Calculated properties

Formula, Symmetry, Theory, Atomic volume [Å³ per atom]
InAl4Sb3As2, I-4m2, HSE06, 27.8
HfVGe2, Imm2, r2SCAN+SOC, 17.8
RbCdIrBr5Cl, P1, HSE06, 34.4
ordered In0.5Ga0.5P0.25As0.75, P3m1, vdW-DF3-opt2, 25.3